When PtPdSnSi [Pmc2_1] (-0.5% (010) biaxial strain) is calculated with DFT (PBEsol), the mean atomic volume is 17.1 Å^3/atom. When CoAg2Al [P3m1] (uniaxially strained by +1.5% along [11-20]) is calculated with EAM (force field), the mean atomic volume is 15.6 Å^3/atom.